Calculations on the V$_{Ga}^{×}$ defect (4-fold site) in Ga$_{2}$NAs (P3m1, no. 156) (supercell size: 36 atoms) with PBEsol yield a density of states within about 0.4 eV of the Fermi energy of 0.151 states/eV per atom.

Calculations on the P$_{Ge}$ defect in CGeSi$_{6}$ (P3m1, no. 156) (1 out of 4) with GFN1-xTB (tight binding) yield a density of states within about 0.4 eV of the Fermi energy of 0.180 states/eV per atom.

With PW91, we obtain for intermetallic RuCoAl$_{2}$ (I4/mmm, no. 139) (remark: doubtful) a density of states within about 0.4 eV of the Fermi energy of 0.490 states/eV per atom.

With PBE+D3(BJ), we obtain for TiTe$_{2}$ (titanium ditelluride) (C2/m, no. 12) a density of states within about 0.4 eV of the Fermi energy of 0.487 states/eV per atom, a Drude ħω_p (rms average over x, y and z) of 3.474 eV and a bulk resistivity × MFP, directional mean of 20.70 10⁻¹⁶ Ω m².

Calculations on Ni2Si (P-62m) with AM05 yield a density of states within about 0.4 eV of the Fermi energy of 0.472 states/eV per atom.

Calculations on titanium nickel arsenide (TiNi$_{4}$As$_{2}$) (P4$_{2}$/mnm, no. 136) with LAK yield a density of states within about 0.4 eV of the Fermi energy of 0.752 states/eV per atom.

With PBEsol, we obtain for beta-Sn (I41/amd) a density of states within about 0.4 eV of the Fermi energy of 0.471 states/eV per atom.

Calculations on the O$_{N}$ defect (next to 5 Mo and 1 W) in tungsten molybdenum nitride (WMo$_{3}$N$_{4}$) (Fmm2, no. 42) (1 out of 12) with PBEsol yield a density of states within about 0.4 eV of the Fermi energy of 0.534 states/eV per atom.

Calculations on Mo3VS8 (Pmm2) with PBE+D3(BJ) yield a density of states within about 0.4 eV of the Fermi energy of 0.242 states/eV per atom.

Calculations on Pb substituting for Bi in BiTaN2S (P-6m2) (1 in 6) with PBEsol yield a density of states within about 0.4 eV of the Fermi energy of 0.203 states/eV per atom.

Calculations on a neutral Nb-on-Ti antisite in TiNbC2 (R-3m) (28-atom cell) with r²SCAN yield a density of states within about 0.4 eV of the Fermi energy of 0.310 states/eV per atom.

With PBEsol, we obtain for the Ni$_{Ag}$ defect (site 1 of 2) in intermetallic LiAg$_{3}$ (I4/mmm, no. 139) (6.67% Ni doping) a density of states within about 0.4 eV of the Fermi energy of 0.327 states/eV per atom.

With r²SCAN+rVV10, we obtain for Bi substituting for Ge (site 1 of 2) in SnGe2Sb2Te6 (Cm) (1 in 6) (remark: doubtful) a density of states within about 0.4 eV of the Fermi energy of 0.229 states/eV per atom.

Calculations on Zr3Au4Pb2 (P-62m) with PBE yield a density of states within about 0.4 eV of the Fermi energy of 0.475 states/eV per atom.

With PBEsol, we obtain for magnesium nickel oxide (MgNi$_{2}$O$_{4}$) (I4$_{1}$/a, no. 88) a density of states within about 0.4 eV of the Fermi energy of 0.356 states/eV per atom, a DOS spin polarization near E$_{F}$ of 75.43 % and a maximum local spin moment of 0.722 μB.

With r²SCAN, we obtain for a neutral C-on-N antisite in Hf4CN3 (Pm-3m) (32-atom cell) a density of states within about 0.4 eV of the Fermi energy of 0.261 states/eV per atom.

Calculations on the V$_{Ta}^{×}$ defect (site 2 of 2) in Ta$_{3}$NbSi$_{4}$C$_{8}$ (I$\bar{4}$m2, no. 119) (supercell size: 32 atoms) with WC yield a density of states within about 0.4 eV of the Fermi energy of 0.348 states/eV per atom.

With PBEsol, we obtain for intermetallic Fe$_{2}$CoNi (Pmmm, no. 47) a density of states within about 0.4 eV of the Fermi energy of 1.130 states/eV per atom, a DOS spin polarization near E$_{F}$ of -27.28 % and a maximum local spin moment of 2.475 μB.

With PBEsol+U, we obtain for the V$_{Mo}^{×}$ defect (site 1 of 2) in molybdenum chromium nitride (Mo$_{3}$CrN$_{4}$) (P$\bar{3}$m1, no. 164) (supercell size: 32 atoms) a density of states within about 0.4 eV of the Fermi energy of 0.336 states/eV per atom, a DOS spin polarization near E$_{F}$ of -0.91 %, a cell spin magnetic moment of 11.8 μB and a maximum local spin moment of 2.950 μB.

Calculations on Zn substituting for B (site 3 of 5) in GaB5P3As3 (P3m1) (1 in 15) with GFN1-xTB (tight binding) yield a density of states within about 0.4 eV of the Fermi energy of 0.076 states/eV per atom.

With vdW-DF-C09, we obtain for the Nb$_{Ta}$ defect in tantalum tungsten sulfide (TaWS$_{4}$) (P$\bar{6}$m2, no. 187) (1 out of 4) a density of states within about 0.4 eV of the Fermi energy of 0.338 states/eV per atom.

Calculations on the V$_{Se}^{×}$ defect in 1T-titanium diselenide (supercell size: 27 atoms) with PBE+D3(BJ) yield a density of states within about 0.4 eV of the Fermi energy of 0.404 states/eV per atom.

Calculations on the Pb$_{Al}$ defect (site 1 of 5) in intermetallic WMoAl$_{10}$ (P312, no. 149) (10% Pb doping) with r²SCAN yield a density of states within about 0.4 eV of the Fermi energy of 0.244 states/eV per atom.

With LAK, we obtain for hafnium zirconium vanadium telluride (HfZrV$_{2}$Te$_{8}$) (P2/m, no. 10) a density of states within about 0.4 eV of the Fermi energy of 0.408 states/eV per atom, a DOS spin polarization near E$_{F}$ of 44.89 % and a maximum local spin moment of 1.641 μB.